Calculations on CuBe (#221) (pure shear stress on the (110) plane in the [001] direction) with DFT-r2SCAN (remark: past the first instability in r2SCAN) yield a separation of the copper–beryllium neighbours most extended by the load when sheared to 14% strain of 2.500 angstrom, a separation of the copper–beryllium neighbours most extended by the load when sheared to 17.5% strain of 2.554 angstrom, a separation of the copper–beryllium neighbours most extended by the load when sheared to 21% strain of 2.610 angstrom, a separation of the copper–beryllium neighbours most extended by the load when sheared to 24.5% strain of 2.667 angstrom and a separation of the copper–beryllium neighbours most extended by the load when sheared to 28% strain of 2.723 angstrom.